c-In2O3, nearest-neighbor H_i–O_i pair, spin-polarized, total moment 0 μB at charge state +1 and 1 μB at charge state 0, not the lowest-energy structure but a metastable one at charge state +1 by DD-r2SCAN (remark: a lower electronic state was found; one charge is never the lowest (negative U); from an extrapolated curve; such values missed their lab check) → lattice relaxation energy in charge state 0, starting from the relaxed structure of charge state +1 4.39 eV
c-BAs, Ar_i by DFT-HSE06 (remark: the carriers may be the host's own; a lower state may be missing; not converged with the cell's size; unreliable, as a larger cell changes the relaxation energy greatly; this method missed its lab check on levels) → reorganisation energy λ for electron capture by a centre of charge +1 0.24 eV, average vibrational quantum for electron capture by a centre of charge +1 45 meV
4H-SiC, nearest-neighbor B_Si–Mg_Si pair, both on k sites of Si, spin moment 3 μB in charge state 0 and 2 μB in charge state -1, metastable in charge state -1 by DFT-r2SCAN (remark: the spin is unsure; such values missed their lab check) → lattice relaxation energy in charge state 0, starting from the relaxed structure of charge state -1 0.20 eV, Huang–Rhys factor in charge state 0, starting from the geometry of charge state -1 2.9, accepting-mode phonon energy ħΩ for charge state 0, along the 0/-1 configuration coordinate 53 meV, lattice relaxation energy in charge state -1, starting from the relaxed structure of charge state 0 0.21 eV, Huang–Rhys factor in charge state -1, starting from the geometry of charge state 0 2.7, accepting-mode phonon energy ħΩ for charge state -1, along the 0/-1 configuration coordinate 60 meV
MgO (space group Fm-3m), C on O's site, net spin 1 μB at charge +5 and 0 μB at charge +4 by DFT-HSE06 (remark: it has rearranged away from the named sites; one charge is never the lowest (negative U); an unsure charge correction; such values missed their lab check) → lattice relaxation energy in charge state +5, starting from the relaxed structure of charge state +4 1.65 eV, Huang–Rhys factor in charge state +5, starting from the geometry of charge state +4 21, accepting-mode phonon energy ħΩ for charge state +5, along the +5/+4 configuration coordinate 75 meV, lattice relaxation energy in charge state +4, starting from the relaxed structure of charge state +5 1.75 eV, Huang–Rhys factor in charge state +4, starting from the geometry of charge state +5 22, accepting-mode phonon energy ħΩ for charge state +4, along the +5/+4 configuration coordinate 79 meV
Si, nearest-neighbor C_Si–Na_i pair, total magnetic moment 0 μB for q = +1 and 1 μB for q = 0 by HISS (remark: one charge is never the lowest (negative U); the pair isn't bound at some charges; such values missed their lab check) → lattice relaxation energy in charge state +1, starting from the relaxed structure of charge state 0 1.15 eV
InGaZnO4 (space group No. 10), nearest-neighbor Sn_In–W_In pair, ordered cations, on the In site with 6 O neighbours (mean 2.19 Å) and the In site with 6 O neighbours (mean 2.19 Å), spin 1 μB at q = +3 and 2 μB at q = +2, metastable configuration at q = +3 by DFT-r2SCAN (remark: the pair isn't bound at some charges; such values missed their lab check) → lattice relaxation energy in charge state +3, starting from the relaxed structure of charge state +2 0.84 eV, Huang–Rhys factor in charge state +3, starting from the geometry of charge state +2 20, accepting-mode phonon energy ħΩ for charge state +3, along the +3/+2 configuration coordinate 36 meV, accepting-mode phonon energy ħΩ for charge state +2, along the +3/+2 configuration coordinate 34 meV
AlN, Be_Al, total magnetic moment 1 μB for q = 0 and 0 μB for q = -1 by HISS (remark: such values missed their lab check) → lattice relaxation energy in charge state 0, starting from the relaxed structure of charge state -1 1.39 eV, Huang–Rhys factor in charge state 0, starting from the geometry of charge state -1 26, accepting-mode phonon energy ħΩ for charge state 0, along the 0/-1 configuration coordinate 50 meV, lattice relaxation energy in charge state -1, starting from the relaxed structure of charge state 0 1.39 eV, Huang–Rhys factor in charge state -1, starting from the geometry of charge state 0 21, accepting-mode phonon energy ħΩ for charge state -1, along the 0/-1 configuration coordinate 63 meV
alpha-Al2O3, Ni_i, total magnetic moment 1 μB for q = -1 and 0 μB for q = -2 by HISS (remark: one charge is never the lowest (negative U); such values missed their lab check) → lattice relaxation energy in charge state -1, starting from the relaxed structure of charge state -2 1.89 eV, lattice relaxation energy in charge state -2, starting from the relaxed structure of charge state -1 2.44 eV
HfZrO4 (space group No. 7), nearest-neighbor v_O–H_i pair, O position, neighbour shell 1 Hf + 2 Zr averaging 2.11 Å, spin moment 0 μB at q = -1, 1 μB at q = -2, metastable at q = -1 by DD-r2SCAN (remark: a lower electronic state was found; such values missed their lab check) → lattice relaxation energy in charge state -1, starting from the relaxed structure of charge state -2 1.03 eV, Huang–Rhys factor in charge state -1, starting from the geometry of charge state -2 34, accepting-mode phonon energy ħΩ for charge state -1, along the -1/-2 configuration coordinate 25 meV, lattice relaxation energy in charge state -2, starting from the relaxed structure of charge state -1 0.90 eV, Huang–Rhys factor in charge state -2, starting from the geometry of charge state -1 27, accepting-mode phonon energy ħΩ for charge state -2, along the -1/-2 configuration coordinate 26 meV
α-quartz SiO2 (space group P3221), Zr on Si's site next to a vacancy of Si, net spin 0 μB at charge -2 and 1 μB at charge -3, in a metastable form at charge -2 by DFT-r2SCAN (remark: it has rearranged away from the named sites; the same atoms are lower as another defect; a lower electronic state was found; one charge is never the lowest (negative U); an unsure charge correction; such values missed their lab check) → lattice relaxation energy in charge state -2, starting from the relaxed structure of charge state -3 1.58 eV, lattice relaxation energy in charge state -3, starting from the relaxed structure of charge state -2 4.17 eV
BN (space group F-43m), vacancy of B, net spin 1 μB at charge -2 and 0 μB at charge -3 by DD-r2SCAN (remark: such values missed their lab check) → lattice relaxation energy in charge state -2, starting from the relaxed structure of charge state -3 0.59 eV, Huang–Rhys factor in charge state -2, starting from the geometry of charge state -3 4.8, accepting-mode phonon energy ħΩ for charge state -2, along the -2/-3 configuration coordinate 112 meV, lattice relaxation energy in charge state -3, starting from the relaxed structure of charge state -2 0.66 eV, Huang–Rhys factor in charge state -3, starting from the geometry of charge state -2 5.1, accepting-mode phonon energy ħΩ for charge state -3, along the -2/-3 configuration coordinate 123 meV
wurtzite ZnO (space group P63mc), Au on Zn's site, net spin 1 μB at charge 0 and 0 μB at charge -1 by DFT-r2SCAN (remark: such values missed their lab check) → lattice relaxation energy in charge state 0, starting from the relaxed structure of charge state -1 0.52 eV, Huang–Rhys factor in charge state 0, starting from the geometry of charge state -1 20, accepting-mode phonon energy ħΩ for charge state 0, along the 0/-1 configuration coordinate 19 meV, lattice relaxation energy in charge state -1, starting from the relaxed structure of charge state 0 0.63 eV, Huang–Rhys factor in charge state -1, starting from the geometry of charge state 0 26, accepting-mode phonon energy ħΩ for charge state -1, along the 0/-1 configuration coordinate 18 meV
rhombohedral perovskite LaAlO3, Sc_Al, total magnetic moment 1 μB for q = +1 and 0 μB for q = 0 by DFT-HSE06 (remark: from an extrapolated curve; such values missed their lab check) → lattice relaxation energy in charge state +1, starting from the relaxed structure of charge state 0 0.79 eV, Huang–Rhys factor in charge state +1, starting from the geometry of charge state 0 21
beta-Ga2O3 (space group No. 12), S_O, at the O site with 3 Ga neighbors (average distance 1.91 Å), spin moment 0 μB in the +4 charge state and 1 μB in the +3 charge state, with the +4 charge state in a metastable structure by DD-r2SCAN (remark: it has rearranged away from the named sites; the same atoms are lower as another defect; a lower electronic state was found; one charge is never the lowest (negative U); such values missed their lab check) → lattice relaxation energy in charge state +4, starting from the relaxed structure of charge state +3 3.37 eV
monoclinic HfO2 (space group No. 14), nearest-neighbor Ba_Hf–H_i pair, spin-polarized, total moment 1 μB at charge state 0 and 0 μB at charge state -1, not the lowest-energy structure but a metastable one at charge state -1 by DFT-HSE06 (remark: one charge is never the lowest (negative U); such values missed their lab check) → lattice relaxation energy in charge state 0, starting from the relaxed structure of charge state -1 1.20 eV, Huang–Rhys factor in charge state 0, starting from the geometry of charge state -1 51, accepting-mode phonon energy ħΩ for charge state 0, along the 0/-1 configuration coordinate 19 meV, lattice relaxation energy in charge state -1, starting from the relaxed structure of charge state 0 1.64 eV, Huang–Rhys factor in charge state -1, starting from the geometry of charge state 0 66, accepting-mode phonon energy ħΩ for charge state -1, along the 0/-1 configuration coordinate 22 meV
HfSiO4 (space group No. 141), Zn_Hf, spin-polarized, total moment 0 μB at charge state 0 and 1 μB at charge state -1, not the lowest-energy structure but a metastable one at charge state -1 by DFT-r2SCAN (remark: the spin is unsure; one charge is never the lowest (negative U); less sure for a partly filled level; from an extrapolated curve; such values missed their lab check) → lattice relaxation energy in charge state 0, starting from the relaxed structure of charge state -1 0.48 eV